Relaxed structures from a DFT study of [CH3][N]1[SiH]2[N]([CH3])[C]12[CH3] adsorbed on Ni(111)

They can include metastable forms and reference structures, such as a clean host or a free molecule. Learned potentials proposed many of the starting structures, and made any amorphous part.

A slab (C4H10N2Ni64Si, net moment 38.3 μB), relaxed in rev-vdW-DF2 with the first 32 atoms held:
81
Lattice="9.8909 0 0 -4.9455 8.5658 0 0 0 25" pbc="T T F"
Ni 0 0 6
Ni 2.473 0 6
Ni 4.946 0 6
Ni 7.418 0 6
Ni -1.236 2.141 6
Ni 1.236 2.141 6
Ni 3.709 2.141 6
Ni 6.182 2.141 6
Ni -2.473 4.283 6
Ni 0 4.283 6
Ni 2.473 4.283 6
Ni 4.946 4.283 6
Ni -3.709 6.424 6
Ni -1.236 6.424 6
Ni 1.236 6.424 6
Ni 3.709 6.424 6
Ni 0 1.428 8.019
Ni 2.473 1.428 8.019
Ni 4.946 1.428 8.019
Ni 7.418 1.428 8.019
Ni -1.236 3.569 8.019
Ni 1.236 3.569 8.019
Ni 3.709 3.569 8.019
Ni 6.182 3.569 8.019
Ni -2.473 5.71 8.019
Ni 0 5.71 8.019
Ni 2.473 5.71 8.019
Ni 4.946 5.71 8.019
Ni -3.709 7.852 8.019
Ni -1.236 7.852 8.019
Ni 1.236 7.852 8.019
Ni 3.709 7.852 8.019
Ni 1.245 0.706 10.048
Ni 3.702 0.703 10.036
Ni 6.187 0.716 10.019
Ni 8.662 0.711 10.034
Ni 0.007 2.849 10.032
Ni 2.481 2.845 10.032
Ni 4.956 2.848 10.02
Ni 7.42 2.85 10.037
Ni -1.233 4.997 10.033
Ni 1.24 4.992 10.031
Ni 3.714 4.989 10.031
Ni 6.188 4.994 10.034
Ni -2.47 7.143 10.049
Ni 0.001 7.141 10.032
Ni 2.475 7.136 10.03
Ni 4.951 7.135 10.036
Ni -1.234 2.139 12.036
Ni 6.195 2.141 12.042
Ni 1.226 2.158 12.026
Ni 3.731 2.168 12.036
Ni -2.467 4.275 12.036
Ni 0.004 4.278 12.035
Ni 2.474 4.281 12.028
Ni 4.949 4.276 12.028
Ni -1.22 6.397 12.028
Ni 1.244 6.414 12.029
Ni 3.702 6.412 12.034
Ni 6.165 6.388 12.036
Ni 0.044 8.557 12.035
Ni 2.477 8.558 12.028
Ni 4.913 8.557 12.035
Ni -2.538 8.522 12.141
H -2.757 8.407 13.693
Si 3.706 0.694 13.753
H 2.281 3.407 14.73
H 0.346 6.635 14.733
N 3.405 1.753 15.256
N -0.497 8.45 15.257
C 2.914 3.074 15.567
C 0.38 7.348 15.572
H 3.731 3.806 15.677
H 1.428 7.671 15.691
C 4.153 0.945 16.016
H 2.301 3.067 16.484
H 0.052 6.825 16.485
H 5.646 1.653 17.348
C 4.637 1.21 17.396
H 3.979 1.915 17.918
H 4.709 0.278 17.971

A slab (C4H10N2Ni64Si, net moment 37.9 μB), relaxed in rev-vdW-DF2 with the first 32 atoms held:
81
Lattice="9.8909 0 0 -4.9455 8.5658 0 0 0 25" pbc="T T F"
Ni 0 0 6
Ni 2.473 0 6
Ni 4.946 0 6
Ni 7.418 0 6
Ni -1.236 2.141 6
Ni 1.236 2.141 6
Ni 3.709 2.141 6
Ni 6.182 2.141 6
Ni -2.473 4.283 6
Ni 0 4.283 6
Ni 2.473 4.283 6
Ni 4.946 4.283 6
Ni -3.709 6.424 6
Ni -1.236 6.424 6
Ni 1.236 6.424 6
Ni 3.709 6.424 6
Ni 0 1.428 8.019
Ni 2.473 1.428 8.019
Ni 4.946 1.428 8.019
Ni 7.418 1.428 8.019
Ni -1.236 3.569 8.019
Ni 1.236 3.569 8.019
Ni 3.709 3.569 8.019
Ni 6.182 3.569 8.019
Ni -2.473 5.71 8.019
Ni 0 5.71 8.019
Ni 2.473 5.71 8.019
Ni 4.946 5.71 8.019
Ni -3.709 7.852 8.019
Ni -1.236 7.852 8.019
Ni 1.236 7.852 8.019
Ni 3.709 7.852 8.019
Ni 3.698 0.706 10.045
Ni 6.187 0.722 10.01
Ni 8.677 0.708 10.045
Ni 0.01 2.844 10.029
Ni 2.475 2.842 10.028
Ni 4.948 2.855 10.031
Ni 7.426 2.855 10.029
Ni -1.231 4.987 10.022
Ni 1.243 4.986 10.031
Ni 3.716 4.987 10.023
Ni -2.477 7.134 10.046
Ni 0.004 7.137 10.017
Ni 2.481 7.138 10.017
Ni 4.962 7.136 10.047
Ni 1.242 0.693 10.063
Ni 6.188 5.015 10.057
Ni 4.99 0.002 11.997
Ni 7.388 0.005 11.996
Ni 6.187 2.149 12.028
Ni -1.244 2.164 12.033
Ni 3.727 2.161 12.036
Ni -2.47 4.288 12.032
Ni 0.006 4.279 12.033
Ni 2.481 4.279 12.033
Ni 4.956 4.286 12.03
Ni -1.197 6.387 11.993
Ni 1.244 6.413 12.02
Ni 3.685 6.389 11.992
Ni 1.243 2.17 12.063
Ni -2.385 8.53 12.116
Ni 4.871 8.536 12.117
Ni -3.704 6.446 12.219
Si 1.258 1.103 13.939
C -3.703 7.234 14.046
N -2.581 8.187 14.054
N 5.077 8.202 14.053
H -0.899 7.021 14.621
H 3.379 7.065 14.628
H 4.242 0.219 14.742
H 8.156 0.266 14.741
C -1.411 7.958 14.899
C 3.906 7.995 14.901
H -2.833 5.505 14.985
H 5.287 5.521 14.984
C 6.178 6.152 15.099
H 1.264 1.762 15.294
H -1.698 7.92 15.965
H 4.194 7.959 15.967
H -3.709 6.587 16.117

A slab (C4H10N2Ni64Si, net moment 38.5 μB), relaxed in rev-vdW-DF2 with the first 32 atoms held:
81
Lattice="9.8909 0 0 -4.9455 8.5658 0 0 0 25" pbc="T T F"
Ni 0 0 6
Ni 2.473 0 6
Ni 4.946 0 6
Ni 7.418 0 6
Ni -1.236 2.141 6
Ni 1.236 2.141 6
Ni 3.709 2.141 6
Ni 6.182 2.141 6
Ni -2.473 4.283 6
Ni 0 4.283 6
Ni 2.473 4.283 6
Ni 4.946 4.283 6
Ni -3.709 6.424 6
Ni -1.236 6.424 6
Ni 1.236 6.424 6
Ni 3.709 6.424 6
Ni 0 1.428 8.019
Ni 2.473 1.428 8.019
Ni 4.946 1.428 8.019
Ni 7.418 1.428 8.019
Ni -1.236 3.569 8.019
Ni 1.236 3.569 8.019
Ni 3.709 3.569 8.019
Ni 6.182 3.569 8.019
Ni -2.473 5.71 8.019
Ni 0 5.71 8.019
Ni 2.473 5.71 8.019
Ni 4.946 5.71 8.019
Ni -3.709 7.852 8.019
Ni -1.236 7.852 8.019
Ni 1.236 7.852 8.019
Ni 3.709 7.852 8.019
Ni 1.239 0.709 10.035
Ni 3.717 0.71 10.036
Ni 6.189 0.708 10.04
Ni 8.656 0.708 10.039
Ni 0.006 2.851 10.031
Ni 2.477 2.855 10.034
Ni 4.949 2.851 10.031
Ni 7.423 2.85 10.033
Ni -1.231 4.996 10.029
Ni 1.244 4.999 10.028
Ni 3.713 5 10.03
Ni 6.186 4.994 10.028
Ni -2.466 7.138 10.03
Ni 0.009 7.135 10.035
Ni 2.478 7.139 10.032
Ni 4.946 7.136 10.033
Ni 0.015 0.004 12.035
Ni 4.938 -0.001 12.037
Ni -1.231 2.143 12.033
Ni 1.242 2.139 12.036
Ni 3.715 2.139 12.037
Ni 6.186 2.145 12.031
Ni -2.467 4.282 12.03
Ni 0.003 4.279 12.016
Ni 2.479 4.268 12.021
Ni 4.953 4.279 12.022
Ni -3.7 6.42 12.017
Ni -1.23 6.422 12.028
Ni -2.468 8.563 12.036
Ni 7.427 0.006 12.082
Ni 1.241 6.424 12.065
Ni 3.715 6.421 12.062
Si 2.435 7.054 13.96
H 5.62 7.091 14.683
H 2.195 8.335 14.722
H 0.386 4.1 14.789
H -0.397 5.691 14.876
H 5.678 5.337 14.954
N 3.757 6.238 15.01
N 1.665 5.771 15.093
C 0.413 5.08 15.298
C 5.178 6.27 15.267
C 2.868 5.392 15.54
H 3.365 3.345 15.678
H 5.386 6.454 16.336
C 3.173 4.192 16.361
H 0.215 4.933 16.373
H 2.329 3.923 17.009
H 4.073 4.344 16.971
